Simulation summary

AcVAsO6 in P312
functional: r2SCAN+U shifted to the HSE06 gap
direct optical absorption onset E_onset at 1 μm⁻¹: 3.25 eV
calculated absorption threshold measured from the band-gap energy: 0.17 eV
direct optical absorption onset E_onset at 10 μm⁻¹: 4.85 eV
linear absorption coefficient (direct transitions, 589 nm): 0.00 per μm
ideal PCE at 0.5 μm absorber thickness (direct transitions only): 1.8 %